First-principles data

r²SCAN run on Cu6Zn5Al in #65, (010) face, thickness t = 12.6 Å finished: workfunction = 4.81 eV
HSE06 run on ordered LaSe0.8S0.2 in #139 finished: computed band gap = 0.00 eV
MS1 run on Pb2CdSTe2 in #164, (11-20) face, thickness t = 13.0 Å (remark: doubtful: the cells may differ in a second way, such as a distortion that only some of them made, so their differences needn't come from the stated change) finished: IP = 4.85 eV
WC run on Pb7S5Se2 in #2, (110) face, thickness t = 8.2 Å finished: CBM depth below vacuum = 3.58 eV